DFT results

crystal, symmetry, case, functional, ¹⁷O quadrupolar coupling constant C_Q [MHz], net spin within the atom's Voronoi cell [electrons]
monoclinic HfO2, P21/c, "Au on Hf's site, charge +2, spin 1/2, about C1 symmetry, nucleus: O with 3 Hf at 2.15 to 2.20 Å, with the most spin", r2SCAN on HSE06 geometries, -10.9, 0.680
alpha-quartz O2Si, "P3221, #154", "defect pair of substitutional C on the O site and substitutional Sn on the Si site, charge -1, spin 1/2, about C1 symmetry, nucleus: O with 2 Si at 1.60 to 1.61 Å, 3.22 Å from the atom with the most spin", r2SCAN on HSE06 geometries, -5.18, 0.010